DFT results

[r²SCAN+rVV10] KCu2IBr2 [P21/m]: field gradient Vzz (K) = 0.86 ×10²¹ V/m², field gradient's asymmetry (K) = 0.36, quadrupole coupling size (K) = 1.25 MHz, highest NQR line (K) = 0.638 MHz, field gradient Vzz (Cu) = 1.93 ×10²¹ V/m², field gradient's asymmetry (Cu) = 0.62
[r²SCAN+U] In2AlMoO6 [R3]: electron density of states mass = 0.34 m_e, effective density of conduction states at 300 K = 4.9e+18 per cm³, distance to the next conduction band of its spin = 2.08 eV, hole mass = 4.4 m_e, hole density of states mass = 4.7 m_e, effective density of valence states at 300 K = 2.5e+20 per cm³
[r²SCAN+rVV10] KLiLaTe₄ [P4/nmm]: nearest neighbours (Li–Te) = 2.79 Å, nearest neighbours (Te–Te) = 3.16 Å, nearest neighbours (La–Te) = 3.28 Å, nearest neighbours (K–Te) = 3.49 Å
[r²SCAN] Hf₃NbZn₈ [R3m]: nearest neighbours (Zn–Zn) = 2.54 Å, nearest neighbours (Hf–Zn) = 2.95 Å, nearest neighbours (Nb–Zn) = 2.95 Å
[r²SCAN] BaRhAs₂ [Fmm2]: absorption of a small sphere in water (400 to 700 nm) = 14 μm²/μm³, absorption of a small sphere in water (700 to 1350 nm) = 6.2 μm²/μm³
[r²SCAN+rVV10] C₁₈H₂₆Lu₂N₂O₂₀ [P1̄]: shear modulus = 8.6 GPa, Young's modulus = 22.3 GPa, Poisson ratio = 0.29, density = 2.40 g/cm³, hydrostatic bulk modulus = 12.0 GPa, universal anisotropy index = 6.5
[r²SCAN+rVV10] Rb₃Ca₂US₆ [C2/m]: sizes of spin moments (with spin-orbit coupling, U) = 1.10 μB, net spin moment (with spin-orbit coupling) = 0.93 μB per formula unit
[r²SCAN] europium(II) hydride [Pnma], Mössbauer hyperfine parameters of 151Eu: isomer shift against EuF3 (Eu) = -9.8 mm/s, quadrupole coupling (Eu) = -8.41 mm/s, field gradient Vzz (Eu) = -6.69 ×10²¹ V/m², field gradient's asymmetry (Eu) = 0.94
[r²SCAN+rVV10] Y₂Au₂Bi [P4/mbm]: colour CIELAB (L*) = 80, colour CIELAB (a*) = 4, colour CIELAB (b*) = 1, colour CIELAB (C*) = 4
[HSE06] Fe₂HfGe [Fm3̄m]: sizes of the largest moments within atomic spheres (Fe) = 1.14 μB
[r²SCAN] Sr₂Pt₄SnSb₃ [P4̄m2]: states at the Fermi level = 0.46 per eV per atom
[r²SCAN] Rh₄Ir₅ [I4/mmm]: states at Fermi level with spin-orbit coupling = 0.93 per eV per atom, cohesive energy with spin-orbit coupling = 5.93 eV/atom
[r²SCAN] ZrVO4F [C2/m]: elastic constant (C44) = 21.7 GPa, elastic constant (C55) = 62.0 GPa, elastic constant (C66) = 26.3 GPa, elastic constant (C15) = 30.0 GPa, elastic constant (C25) = 0.0 GPa, elastic constant (C35) = 18.1 GPa
[r²SCAN] Fe₅B₃ [I4/mcm]: volume = 9 Å³ per atom
[r²SCAN+rVV10] Na₂PmYTe₄ [P2/m]: volume = 32 Å³ per atom
[r²SCAN] Rh5Zn4Sn [P4/mmm]: colour CIELAB (L*) = 78, colour CIELAB (a*) = 0.00, colour CIELAB (b*) = 3, colour CIELAB (C*) = 3
[r²SCAN] FeAgZn [P4/nmm]: largest spin moment within a sphere = 2.76 μB
[r²SCAN] HfCuZn₄ [P4/mmm]: absorption of a small sphere in water (400 to 700 nm) = 15 μm²/μm³, absorption of a small sphere in water (700 to 1350 nm) = 4.4 μm²/μm³
[r²SCAN] Nb12NiAl3 [Pmmm]: formation energy = -0.2 eV per atom
[r²SCAN+rVV10] tin telluride [P6₃/mmc]: plasma frequency = 2.47 eV, rms Fermi velocity = 7.03 ×10⁵ m/s, resistivity times mean free path = 60.9 ×10⁻¹⁶ Ω m², lowest plasma frequency = 2.03 eV, highest plasma frequency = 3.17 eV, resistivity times mean free path along best axis = 39.2 ×10⁻¹⁶ Ω m²
[r²SCAN+U] Bi₂MnRuO₈ [Cmmm]: elastic constant (C44) = 48.7 GPa, elastic constant (C55) = 101 GPa, elastic constant (C66) = 32.0 GPa
[r²SCAN] Ta3Ni20B6 [Fm-3m]: states at the Fermi level per eV per atom of its element (Ta 5d) = 0.54, states at the Fermi level per eV per atom of its element (Ni 3d) = 0.66, states at the Fermi level per eV per atom of its element (B 2p) = 0.29
[r²SCAN+rVV10] platinum hexafluoride [Pnma]: volume = 13 Å³ per atom
[r²SCAN] Pd₂Au₅Zn₅ [C2/m]: mean Bader basin volume (Pd) = 16.1 Å³, mean Bader basin volume (Au) = 19.4 Å³, mean Bader basin volume (Zn) = 11.7 Å³